{"compound": "rock-salt HfC", "space_group": "Fm-3m", "system": "(110) surface, 4.9 Å film", "method": "WC", "D(E) averaged from about 0.2 eV below to about 0.2 eV above EF [states/eV per atom]": 0.503}
{"compound": "Li₃Au", "space_group": "Fm-3m, No. 225", "system": "(110) facet, film 11.0 angstroms in thickness", "method": "PBE", "computed band gap Eg [eV]": 0.00}